Compound	Symmetry	System	Functional	Remark	Result
W	Pm-3n	Ag migration by the vacancy mechanism, on W's site, paired with a vacancy of W	PBEsol on r2SCAN geometries	not checked against measurements	activation energy for migration in three dimensions 3.10 eV; highest saddle-point energy for solute jumps, relative to the most stable solute–vacancy pair 1.87 eV; binding energy of the solute–vacancy pair (positive values mean binding) 0.37 eV
Ti2CN	I41/amd	Fe migration by the interstitial mechanism, an ordered alloy	optB86b-vdW on r2SCAN geometries	not checked against measurements	migration barrier E_m (∥ [100]) 0.28 eV; activation energy for migration in three dimensions 0.94 eV; highest saddle-point energy along the Fe diffusion path relative to bulk Fe 6.14 eV
NbSi2 (niobium disilicide)	P6222	Sn diffusion by exchange with a vacancy, substitutional on the Si site, paired with V_Si	PBEsol on r2SCAN geometries	not checked against measurements; activation energies built on it missed their lab check	migration barrier E_m (∥ [1-10]) 1.00 eV; upper bound on the 3D migration barrier 1.06 eV; highest saddle-point energy for solute jumps, relative to the most stable solute–vacancy pair 0.74 eV
W2N (ditungsten nitride)	I41/amd	diffusion of interstitial Mn	RPBE on r2SCAN geometries	not checked against measurements; the host's order may not be its lowest	activation energy for migration in three dimensions 1.05 eV; highest saddle-point energy along the Mn diffusion path relative to bulk Mn 5.46 eV
Nb2N	P-31m	Hf migration by the vacancy mechanism, on Nb's site, paired with a vacancy of Nb	optB86b-vdW on r2SCAN geometries	not checked against measurements; activation energies built on it missed their lab check	E_m in the (001) plane 3.09 eV; upper bound on the 3D migration barrier 3.63 eV; highest saddle-point energy for solute jumps, relative to the most stable solute–vacancy pair 2.92 eV
TiN (titanium nitride)	Fm-3m	La diffusion by exchange with a vacancy, substitutional on the Ti site, paired with V_Ti	PBEsol on r2SCAN geometries	not checked against measurements; activation energies built on it missed their lab check	activation energy for migration in three dimensions 3.58 eV; highest saddle-point energy for solute jumps, relative to the most stable solute–vacancy pair 2.33 eV
Ni2Si (dinickel silicide)	Pnma	Mn diffusion by exchange with a vacancy, substitutional on the Ni site, paired with a Ni vacancy, b < a < c setting	r2SCAN	not checked against measurements; activation energies built on it missed their lab check	migration barrier E_m (∥ [010]) 1.49 eV; upper bound on the migration barrier within the (100) plane 1.55 eV; upper bound on the 3D migration barrier 1.70 eV; highest saddle-point energy for solute jumps, relative to the most stable solute–vacancy pair 1.49 eV
IrSi (iridium monosilicide)	Pnma	diffusion of interstitial Ti, lattice parameters b < a < c	PBEsol on r2SCAN geometries	not checked against measurements	migration barrier E_m (∥ [010]) 1.18 eV; E_m in the (100) plane 1.26 eV; activation energy for migration in three dimensions 1.75 eV; highest saddle-point energy along the Ti diffusion path relative to bulk Ti 2.48 eV; energy of the true interstitial relative to the lowest-energy configuration, in which it occupies a host site 0.42 eV; activation energy for migration as a true interstitial, with no stop on a host atom's site 0.84 eV